With DFT-r2SCAN, we obtain for BaCuSi (space group P-6m2) a cell length a of 4.157 Å and a c-axis lattice parameter of 5.034 Å.

As measured, GeAsSe (Pnna) has a density of 5.03 g/cm³ (X-ray density, X-ray diffraction). With HSE06+D3, we obtain for GeAsSe (space group C2/m) a cell length a of 11.69 Å, a unit cell dimension b of 3.837 Å, a c-axis lattice parameter of 6.794 Å, a mass per unit volume of 4.951 g cm⁻³, an avg. NN distance rNN of 2.403 Å and a β angle of the conventional unit cell of 94.46 °.